Calculated properties

The (100) surface of InGaAl2P4 in I-42m (5.6 Å film) was studied in HSE06 hybrid DFT, where its calculated min. direct gap equals 1.793 eV.
A neutral O vacancy (next to 1 Ru) in Sr4RuGaO8 in Cmmm (28-atom cell) was studied in HSE06 hybrid DFT (remark: not the ground state; doubtful), where its calculated maximum gap around the Fermi energy equals 1.088 eV.
The (11-20) surface of CoCu$_{2}$Al$_{4}$ in R-3m, No. 166 (5.5 Å film) was studied in DFT (PBEsol), where its surface energy σ equals 1.50 J/m².
Co$_{\mathrm{Rh}}$ in CaYRh$_{4}$Ge$_{4}$ in Cmmm, No. 65 (1 in 12) was studied in r2SCAN meta-GGA, where its ΔE$_{sub}$ equals 1.17 eV.
The (11-20) surface of NaAgCdSe2 in P3m1 (4.3 Å film) was studied in HSE06 hybrid DFT, where its calculated band gap equals 2.74 eV.
Neutral Au$_{\mathrm{As}}$ in Ca$_{2}$Au$_{2}$AsSb in P3m1, No. 156 (24-atom cell) was studied in HSE06 hybrid DFT, where its near-Fermi-level density of states (DOS, window half-width ≈ 0.4 eV) equals 0.125 states/eV per atom.
Within HSE12s, TiNb$_{4}$C$_{4}$ in I4/m, No. 87 is found to have a near-Fermi-level density of states (DOS, window half-width ≈ 0.2 eV) of 0.343 states/eV per atom.
Within vdW-DF-cx, Br$_{\mathrm{B}}$ in AlB2-type zirconium boride in P6/mmm, No. 191 (1 in 16) (remark: doubtful: it includes the strain energy of another functional's geometry) is found to have a ΔE$_{sub}$ of 8.32 eV.
Ca$_{3}$MgAg$_{2}$Tl$_{6}$Al$_{3}$ in F222, No. 22 was studied in r2SCAN meta-GGA, where its near-Fermi-level density of states (DOS, window half-width ≈ 0.4 eV) equals 0.301 states/eV per atom.
Within DFT-LDA, neutral v$_{\mathrm{Zn}}$ (site 3 of 5) in Hg$_{2}$Zn$_{5}$S$_{6}$Se in P1, No. 1 (28-atom cell, from the pure elements) (remark: doubtful: it includes the strain energy of another functional's geometry) is found to have a ΔE$_{f}$ of 3.83 eV.
Within DFT-LDA, the (110) surface of Ag9Cu in P4/mmm (4.1 Å film) (remark: doubtful) is found to have a near-Fermi-level density of states (DOS, window half-width ≈ 0.2 eV) of 0.257 states/eV per atom.
In experiments on undoped SrGa2O4 (phase not stated), the optical gap is 4.7 eV (optical absorption). A neutral Sr interstitial in SrGa2O4 in I-42d (28-atom cell) was studied in DD-r2SCANH, where its calculated maximum gap around the Fermi energy equals 3.938 eV and its calculated ε(lowest unoccupied) − ε(highest occupied) equals 3.938 eV.